amorphous InGaZnO4 of low density (5.53 g/cm³), O atom (bonded to 4 In; 3.57 Å from the defect) at an O vacancy holding one H (charge -1; as H on metal; the missing O was bonded to 1 In and 2 Zn; nearest metals Zn at 1.2 Å, In at 1.9 Å, Zn at 2.1 Å, Ga at 3.1 Å and Zn at 3.7 Å) / r²SCAN (remark: not checked against measurements; a learned potential made the glass; metals trap two of the electrons, and in HSE06 such forms are almost never as stable as charge +1; includes a lasting rearrangement of the glass; without the cell's charged background, about 0.2 eV higher per unit of positive charge; with the core hole its sign may differ) / initial-state O 1s core-level shift (CLS) from the mean O binding energy in the defect-free film: -0.32 eV / defect-induced initial-state shift in the O 1s binding energy of the same atom: -0.20 eV